{"formula": "FeSeS", "sg": "Pmn21", "xc": "r²SCAN", "rms displacement at 298 K (Fe, a) [Å]": 0.055, "rms displacement at 298 K (Fe, b) [Å]": 0.052, "rms displacement at 298 K (Fe, c) [Å]": 0.053, "rms displacement at 298 K (Se, a) [Å]": 0.057, "rms displacement at 298 K (Se, b) [Å]": 0.055, "rms displacement at 298 K (Se, c) [Å]": 0.057}
{"formula": "cubic BaLa2O4", "sg": "#227", "case": "conduction-band electrons", "xc": "r2SCAN + SOC", "highest power factor over relaxation time (with a coefficient of at least 100 microvolt per K, 300 K) [×10¹⁰ W/(m K² s)]": 2.9, "highest power factor over relaxation time (with a coefficient of at least 100 microvolt per K, 600 K) [×10¹⁰ W/(m K² s)]": 18}
{"formula": "orthorhombic MgCdS2", "sg": "#33", "xc": "r²SCAN", "rms displacement at 298 K (S, a) [Å]": 0.111, "rms displacement at 298 K (S, b) [Å]": 0.110, "rms displacement at 298 K (S, c) [Å]": 0.114}
{"formula": "orthorhombic Sr2SnO4", "sg": "#64", "xc": "r²SCAN", "remark": "without LO-TO splitting", "top optical phonon [cm⁻¹]": 767}
{"formula": "LaCoTeO6", "sg": "P312", "xc": "r2SCAN+U", "rms displacement along one axis at 298 K (La) [Å]": 0.076, "rms displacement along one axis at 298 K (Co) [Å]": 0.061, "rms displacement along one axis at 298 K (Te) [Å]": 0.058, "rms displacement along one axis at 298 K (O) [Å]": 0.083}
{"formula": "B2 AuZn", "sg": "#221", "xc": "r²SCAN", "rms displacement along one axis at 298 K (Au) [Å]": 0.144, "rms displacement along one axis at 298 K (Zn) [Å]": 0.142}
{"formula": "triclinic HfZr3O8", "sg": "#2", "case": "free holes", "xc": "r2SCAN + SOC", "Seebeck coefficient at 900 K (doping 1e+18 per cm³) [μV/K]": 783, "Seebeck coefficient at 900 K (doping 1e+19 per cm³) [μV/K]": 585, "Seebeck coefficient at 900 K (doping 1e+20 per cm³) [μV/K]": 386, "Seebeck coefficient at 900 K (doping 1e+21 per cm³) [μV/K]": 189}
{"formula": "orthorhombic CaZn", "sg": "#63", "xc": "r²SCAN", "thermal pressure at 300 K (a) [MPa/K]": 1.9, "thermal pressure at 300 K (b) [MPa/K]": 2.4, "thermal pressure at 300 K (c) [MPa/K]": 1.7}
{"formula": "Na4Al3Si3O12", "sg": "P-43n", "xc": "r²SCAN", "mean phonon frequency (Na) [cm-1]": 160, "mean phonon frequency (Al) [cm-1]": 493, "mean phonon frequency (Si) [cm-1]": 599, "mean phonon frequency (O) [cm-1]": 509}
{"formula": "Ho2CoIn8", "sg": "P4/mmm", "xc": "r²SCAN", "highest phonon frequency [cm-1]": 201, "mean phonon frequency [cm-1]": 109, "Debye temperature of the mean phonon frequency [K]": 209, "widest phonon gap [cm-1]": 0, "zero point energy [meV/atom]": 20.2, "isochoric specific heat at 298 K [J/(g K)]": 0.205}
{"formula": "monoclinic Ba2ZrTaS6", "sg": "#14", "case": "conduction-band electrons", "xc": "r2SCAN + SOC", "remark": "The undoped crystal's own electrons and holes change the coefficient by 10 μV/K or more up to 10²¹ per cm³ at 300 K, up to 10²¹ at 600 K and up to 10²¹ at 900 K, and the second set's often at heavier doping and lower temperature too. Those values hang on the overlap, and on giving electrons and holes the same relaxation time. r2SCAN can close a real gap. HSE06 gives these bands no gap", "Seebeck coefficient at 900 K (doping 1e+18 per cm³) [μV/K]": -29, "Seebeck coefficient at 900 K (doping 1e+19 per cm³) [μV/K]": -29, "Seebeck coefficient at 900 K (doping 1e+20 per cm³) [μV/K]": -28, "Seebeck coefficient at 900 K (doping 1e+21 per cm³) [μV/K]": -21}
{"formula": "cubic Sc11Ru4", "sg": "#225", "xc": "r²SCAN", "mean on site force constant (Sc) [N/m]": 102, "mean on site force constant (Ru) [N/m]": 100}
{"formula": "trigonal Ca2MgO3", "sg": "#164", "case": "absolute temperature 300 K", "xc": "r²SCAN", "lattice thermal conductivity (a) [W/(m K)]": 10, "lattice thermal conductivity (b) [W/(m K)]": 10, "lattice thermal conductivity (c) [W/(m K)]": 12}
{"formula": "In2TeO6", "sg": "P321", "xc": "r²SCAN", "largest shear thickness coupling k2 [%]": 0.4, "largest clamped film e31f [C/m²]": 0.30, "largest harvesting figure [GPa]": 0.9}
{"formula": "monoclinic Ca3Ta2O8", "sg": "#15", "xc": "r²SCAN", "volume [Å³ per atom]": 14}
{"formula": "monoclinic Ba2AlH7", "sg": "#15", "case": "conduction-band electrons", "xc": "HSE06 + SOC", "Seebeck coefficient at 900 K (doping 1e+18 per cm³) [μV/K]": -729, "Seebeck coefficient at 900 K (doping 1e+19 per cm³) [μV/K]": -531, "Seebeck coefficient at 900 K (doping 1e+20 per cm³) [μV/K]": -333, "Seebeck coefficient at 900 K (doping 1e+21 per cm³) [μV/K]": -142}
{"formula": "double perovskite Cs2KBiF6", "case": "conduction-band electrons", "xc": "HSE06 + SOC", "remark": "The electrons are so heavy that they may hop rather than move in bands, which the calculation assumes", "highest power factor over relaxation time (300 K) [×10¹⁰ W/(m K² s)]": 11, "highest power factor over relaxation time (600 K) [×10¹⁰ W/(m K² s)]": 14, "highest power factor over relaxation time (900 K) [×10¹⁰ W/(m K² s)]": 13}
{"formula": "monoclinic AuGeAs", "sg": "#5", "xc": "r²SCAN", "mean phonon frequency (Au) [cm-1]": 104, "mean phonon frequency (Ge) [cm-1]": 191, "mean phonon frequency (As) [cm-1]": 192}
{"formula": "hexagonal YNb3S6", "sg": "#193", "xc": "r2SCAN + SOC", "remark": "The undoped crystal's own electrons and holes change the coefficient by 10 μV/K or more up to 10¹⁸ per cm³ at 600 K and up to 10¹⁹ at 900 K, and the second set's often at heavier doping and lower temperature too. Those values hang on the gap, and on giving electrons and holes the same relaxation time. r2SCAN usually makes a gap too narrow. HSE06 gives these bands a gap of 0.85 eV", "undoped Seebeck coefficient with scattering by density of states (300 K) [μV/K]": 466, "undoped Seebeck coefficient with scattering by density of states (600 K) [μV/K]": 246, "undoped Seebeck coefficient with scattering by density of states (900 K) [μV/K]": 156}
{"formula": "spinel CdCr2O4", "sg": "Fd-3m", "xc": "r2SCAN+U", "energy of formation [eV per atom]": -2.1}
{"formula": "stannite-type Cu2CdSnSe4", "xc": "r²SCAN", "specific heat at 300 K [J/(g K)]": 0.287}
{"formula": "BiTeSe", "sg": "C2/m", "xc": "HSE06 + SOC", "undoped conductivity over relaxation time (300 K) [×10¹⁸ per Ω m s]": 0.0025, "undoped conductivity over relaxation time (600 K) [×10¹⁸ per Ω m s]": 0.22, "undoped conductivity over relaxation time (900 K) [×10¹⁸ per Ω m s]": 1.3}
{"formula": "Ge2As2Se5", "sg": "P-3m1", "xc": "HSE06 + SOC", "undoped conductivity over relaxation time (a, 600 K) [×10¹⁸ per Ω m s]": 0.025, "undoped conductivity over relaxation time (a, 900 K) [×10¹⁸ per Ω m s]": 0.37, "undoped conductivity over relaxation time (c, 600 K) [×10¹⁸ per Ω m s]": 0.0055, "undoped conductivity over relaxation time (c, 900 K) [×10¹⁸ per Ω m s]": 0.12}
{"formula": "CuInZrSe3", "sg": "Cmcm", "xc": "r2SCAN + SOC", "remark": "The undoped crystal's own electrons and holes change the coefficient by 10 μV/K or more up to 10¹⁹ per cm³ at 600 K and up to 10²⁰ at 900 K, and the second set's often at heavier doping and lower temperature too. Those values hang on the gap, and on giving electrons and holes the same relaxation time. r2SCAN usually makes a gap too narrow. HSE06 gives these bands a gap of 0.78 eV", "undoped Seebeck coefficient (a, 300 K) [μV/K]": -556, "undoped Seebeck coefficient (a, 600 K) [μV/K]": -314, "undoped Seebeck coefficient (a, 900 K) [μV/K]": -214, "undoped Seebeck coefficient (b, 300 K) [μV/K]": 706, "undoped Seebeck coefficient (b, 600 K) [μV/K]": 388, "undoped Seebeck coefficient (b, 900 K) [μV/K]": 284}